First-principles data

rhombohedral Ca3SeO6 in R-3 | TASK | calculated Eg (direct) 4.396 eV
trigonal ordered Ga0.75Al0.25Te0.25Se0.75 in P3m1, +1% biaxial strain in the (0001) plane | SCAN+rVV10 | calculated Eg (direct) 0.644 eV
monoclinic Ca2Nb2O7 in C2/m | r²SCAN | calculated Eg (direct) 4.649 eV
C24H18N6 in P-1 | HSEsol | calculated Eg (direct) 0.499 eV